Simulation summary

Q: What does HSE06 + SOC give for trigonal Bi4PbTe7 (#164)?
A: The Seebeck coefficient along a at zero doping and T = 300 K is -14 uV/K, the Seebeck coefficient along a at zero doping and T = 600 K is -7 uV/K, the Seebeck coefficient along a at zero doping and T = 900 K is -17 uV/K, the undoped c-axis Seebeck coefficient at 300 K is 343 uV/K and the undoped c-axis Seebeck coefficient at 600 K is 301 uV/K.

Task: estimate the HSE06 + SOC result for orthorhombic lanthanum disulphide (#62).
Answer: Seebeck coefficient along a at zero doping and T = 600 K -106 uV/K, intrinsic b-axis thermopower at 600 K -1092 uV/K and undoped c-axis Seebeck coefficient at 600 K -331 uV/K

Q: What does r2SCAN + SOC give for hexagonal CuGeSe7Y3 (#173)?
A: The Seebeck coefficient along a at zero doping and T = 600 K is -59 uV/K and the undoped c-axis Seebeck coefficient at 600 K is -1132 uV/K.

Q: What does HSE06 + SOC give for Cd2SnSiAs4 (I-42m)?
A: The Seebeck coefficient along a at zero doping and T = 300 K is -129 uV/K, the Seebeck coefficient along a at zero doping and T = 600 K is -108 uV/K, the Seebeck coefficient along a at zero doping and T = 900 K is -101 uV/K, the undoped c-axis Seebeck coefficient at 300 K is -133 uV/K, the undoped c-axis Seebeck coefficient at 600 K is -100 uV/K and the undoped c-axis Seebeck coefficient at 900 K is -86 uV/K.

Q: What does HSE06 + SOC give for rhombohedral AsBi3Te6 (#160)?
A: The S (undoped, 600 K) is 4 uV/K and the S (undoped, 900 K) is -12 uV/K.

Task: estimate the HSE06 + SOC result for tetragonal AgIn5Se8 (#111).
Answer: Seebeck coefficient along a at zero doping and T = 600 K -632 uV/K and undoped c-axis Seebeck coefficient at 600 K -961 uV/K

Task: estimate the r2SCAN + SOC result for hexagonal CaSiZn (#194) (remark: The undoped crystal's own electrons and holes change the coefficient by 10 μV/K or more up to 10²⁰ per cm³ at 300 K, up to 10²⁰ at 600 K and up to 10²⁰ at 900 K, and the second set's often at heavier doping and lower temperature too. Those values, of which some even have their sign reversed, hang on the overlap, and on giving electrons and holes the same relaxation time. r2SCAN can close a real gap. HSE06 gives these bands no gap).
Answer: Seebeck coefficient along a at zero doping and T = 300 K -2 uV/K

Q: What does HSE06 + SOC give for trigonal Al2Mg2Se5 (#164)?
A: The Seebeck coefficient along a at zero doping and T = 900 K is -832 uV/K and the undoped c-axis Seebeck coefficient at 900 K is -1227 uV/K.